DFT results

1. Bi1 Lu1 Se3 [C2/m]: vdW-DF3-opt2 density 7.39 g cm⁻³, energy relative to the most stable decomposition products 33 meV/atom
2. Mg1 N2 Zn2 [P-3m1]: HSE06 computed smallest valence-to-conduction band separation at the same k-point 1.45 eV
3. gadolinium chloride (GdCl3) [Cmcm]: HSE06 computed smallest valence-to-conduction band separation at the same k-point 4.83 eV
4. CsTbS2 [C2/c]: r²SCAN density 4.06 g cm⁻³
5. RbSbSe2 [P-1]: G0W0 with spin-orbit coupling computed electronic band gap 2.6 eV
6. lithium cobalt silicate (Li2CoSiO4) [Cm]: r2SCAN+U density 3.35 g cm⁻³, energy relative to the most stable decomposition products 31 meV/atom
7. Ag2 O10 S3 [C2]: r2SCAN+rVV10 atomic volume 13 Å3/atom
8. YBiTe3 [R-3m]: r2SCAN+rVV10 atomic volume 35 Å3/atom
9. rock-salt ScN [Fm-3m], no spin: r²SCAN computed smallest valence-to-conduction band separation at the same k-point 1.29 eV [experiment: ScN (rock-salt, Fm-3m): smallest direct gap = 2.1 eV]
10. Ag2 Cs1 K1 Te2 [P-3m1]: HSE06 computed electronic band gap 1.4 eV
11. rutile-type vanadium(II) fluoride: GGA-PBE formation enthalpy -2.5 eV/atom
12. Mo1 Re1 [Pm-3m]: GGA-PBE shear modulus 125 GPa, Young modulus 330 GPa